## rock-salt MgSe (Fm3̄m, cubic)
the relaxation of a second structure type (r2SCAN+rVV10) results
calculated Eg^KS(zinc-blende phase) − Eg^KS(initial phase): 0.84 eV
relative change in volume on going to the zincblende phase: 28.3 %